DFT results

| Compound | Space group | System | Theory | Result |
|---|---|---|---|---|
| ordered Sr<sub>0.5</sub>Ca<sub>0.5</sub>Te | #166 | - | HSE06+BSE | 589 nm refractive index with excitonic contributions included 2.877 |
| CaSr<sub>2</sub>BaSe<sub>4</sub> | #10 | - | mBEEF | average volume per atom 32 A^3/atom |
| Cu<sub>2</sub>LaMg | #225 | - | TM | average volume per atom 20 A^3/atom |
| In<sub>4</sub>HgSb<sub>4</sub>Se | #160 | with the lattice vectors of HgIn<sub>4</sub>As<sub>4</sub>Se | HSE06 | calculated band gap E<sub>g</sub> 0.4 eV |